DFT results

DFT-r2SCAN run on AsFrO6Te in P312, no. 149, neutral vacancy on the oxygen sublattice (V_O), 27-atom cell, from the pure elements (remark: doubtful) finished: ΔEf = 2.24 eV
DFT-r2SCAN run on Se3Y4Zn in Pm-3m, no. 221, neutral vacancy on the zinc sublattice (V_Zn), 32-atom cell, from the pure elements (remark: doubtful: the k-mesh, or the interpolation on it, may be too coarse) finished: ΔEf = 1.16 eV
MS-PBEl run on CIn2Ir2Ni4 in P4/mmm, no. 123, neutral vacancy on the carbon sublattice (V_C), 36-atom cell, from the pure elements (remark: doubtful: it includes the strain energy of another functional's geometry) finished: ΔEf = 0.31 eV
PET-OMat-S (machine-learned potential) run on Au2Cu3InSn6 in R-3, no. 148, neutral vacancy on the copper sublattice (V_Cu) (next to 1 Au, 1 In and 6 Sn), 24-atom cell, from the pure elements finished: ΔEf = 0.12 eV
MACE-MPA-0 (machine-learned potential) run on Mo2Ru2CN in Pm, neutral Ru-on-Mo antisite (next to 2 C and 1 N), 36-atom cell, from the pure elements finished: ΔEf = 0.62 eV
DFT-HSE06 run on PtY2Zn5 in P21/m, no. 11, neutral antisite zinc on the platinum sublattice (Zn_Pt), 32-atom cell, from the pure elements (remark: doubtful: it includes the strain energy of another functional's geometry) finished: ΔEf = 1.62 eV
DFT-r2SCAN run on MoCrPt14 in P4/mmm, neutral Cr-on-Pt antisite (site 1 of 5), 32-atom cell, from the pure elements finished: ΔEf = -1.30 eV
DFT-HSE06 run on C2SiV in P3m1, no. 156, neutral vacancy on the carbon sublattice (v_C) (site 1 of 6), 48-atom cell, from the pure elements (remark: doubtful: it includes the strain energy of another functional's geometry) finished: ΔEf = 1.40 eV
DFT-r2SCAN run on La5Sb6Y in C2/m, no. 12, neutral antimony self-interstitial (Sb_i), 36-atom cell, from the pure elements finished: ΔEf = 2.62 eV
DFT-r2SCAN run on Ag2Al9Cu2Ni2 in P3m1, no. 156, neutral vacancy on the aluminum sublattice (V_Al) (site 6 of 9), 45-atom cell, from the pure elements finished: ΔEf = 1.63 eV
DFT-PBEsol run on Al2GaLa5 in I4/mcm, no. 140, neutral vacancy on the aluminum sublattice (V_Al), 32-atom cell, from the pure elements finished: ΔEf = 1.39 eV
DFT-HSE06 run on CuGaLaMg in F-43m, no. 216, neutral antisite lanthanum on the magnesium sublattice (La_Mg), 32-atom cell, from the pure elements (remark: doubtful: it includes the strain energy of another functional's geometry) finished: ΔEf = 0.93 eV
DFT-r2SCAN run on BPd6Y2 in P4/mmm, no. 123, neutral vacancy on the yttrium sublattice (V_Y), 36-atom cell, from the pure elements finished: ΔEf = 3.22 eV
DFT-HSE06 run on GeV6W in Pm-3, no. 200, neutral vacancy on the tungsten sublattice (v_W), 32-atom cell, from the pure elements (remark: doubtful: it includes the strain energy of another functional's geometry) finished: ΔEf = 3.03 eV
r²SCAN+D3(BJ) run on ordered Hf0.75Zr0.25Se0.75Te1.25 in P3m1, no. 156, neutral vacancy on the selenium sublattice (V_Se) (site 1 of 3), 48-atom cell, from the pure elements finished: ΔEf = 4.53 eV
MACE-MPA-0 (machine-learned potential) run on LaMg8Zn4 in I4/mmm, no. 139, neutral antisite zinc on the lanthanum sublattice (Zn_La), 52-atom cell, from the pure elements finished: ΔEf = 2.18 eV
DFT-PBEsol run on CaCs2H4 in I4/mmm, no. 139, neutral vacancy on the hydrogen sublattice (V_H) (1-fold site), 35-atom cell, from the pure elements finished: ΔEf = 1.05 eV
SevenNet-l3i5 (machine-learned potential) run on Mg4RhAu2Ag in R-3m, neutral Mg vacancy (next to 1 Ag, 4 Au, 6 Mg and 3 Rh), 32-atom cell, from the pure elements finished: ΔEf = 1.09 eV
SevenNet-l3i5 (machine-learned potential) run on Nb4Ta3Zr in P4/mmm, no. 123, neutral vacancy on the tantalum sublattice (V_Ta) (site 2 of 3), 32-atom cell, from the pure elements finished: ΔEf = 2.99 eV
MS1 run on Cu4MgTi in P4/mmm, no. 123, neutral vacancy on the copper sublattice (V_Cu) (14-fold site), 24-atom cell, from the pure elements (remark: doubtful: it includes the strain energy of another functional's geometry) finished: ΔEf = 1.39 eV
DFT-HSE06 run on GaAl6P3As4 in Imm2, neutral Al vacancy (site 1 of 6), 28-atom cell, from the pure elements (remark: doubtful: it includes the strain energy of another functional's geometry) finished: ΔEf = 4.81 eV
DFT-r2SCAN run on Sc4Sn3 in I-43d, no. 220, neutral scandium self-interstitial (Sc_i), 28-atom cell, Sn-rich finished: ΔEf = 4.05 eV
PET-OMAD-S (machine-learned potential) run on Ti5Si3 in I4/mcm, neutral C interstitial, 32-atom cell, Si-rich finished: ΔEf = 0.13 eV
DFT-r2SCAN run on AlFeSc in Amm2, no. 38, neutral vacancy on the iron sublattice (V_Fe) (site 1 of 3), 36-atom cell, from the pure elements finished: ΔEf = 2.64 eV
rev-vdW-DF2 run on InPd3 in P63/mmc, no. 194, neutral antisite indium on the palladium sublattice (In_Pd), 24-atom cell, Pd-rich (remark: doubtful: it includes the strain energy of another functional's geometry) finished: ΔEf = 0.93 eV
DFT-HSE06 run on Ca2NiPt3Si4 in P-4m2, no. 115, neutral antisite nickel on the silicon sublattice (Ni_Si) (site 1 of 3), 30-atom cell, from the pure elements (remark: doubtful: it includes the strain energy of another functional's geometry) finished: ΔEf = 1.15 eV
r²SCAN+rVV10 run on As4Ni2Pd2TiZr2 in P1, no. 1, neutral nickel self-interstitial (Ni_i), 33-atom cell, from the pure elements finished: ΔEf = 0.22 eV
DFT-PBEsol run on BrF3PdRb2 in Amm2, no. 38, neutral vacancy on the rubidium sublattice (V_Rb), 28-atom cell, from the pure elements finished: ΔEf = 4.11 eV
DFT-HSE06 run on ordered In0.875Ga0.125As0.75Sb0.25 in Pm, no. 6, neutral vacancy on the antimony sublattice (V_Sb) (next to 4 In), 32-atom cell, from the pure elements (remark: doubtful: it includes the strain energy of another functional's geometry) finished: ΔEf = 2.55 eV
DFT-HSE06 run on NiO6SrTe in P312, no. 149, neutral hydrogen interstitial (H_i), 27-atom cell, from the pure elements (remark: doubtful: it includes the strain energy of another functional's geometry) finished: ΔEf = -1.45 eV
DFT (LDA) run on Ag3C6CdKN6 in P312, no. 149, neutral cadmium self-interstitial (Cd_i), 34-atom cell, from the pure elements (remark: doubtful: it includes the strain energy of another functional's geometry) finished: ΔEf = 1.10 eV
DFT-PBEsol run on CuIrRhSi in F-43m, no. 216, neutral vacancy on the iridium sublattice (V_Ir), 32-atom cell, from the pure elements finished: ΔEf = 1.04 eV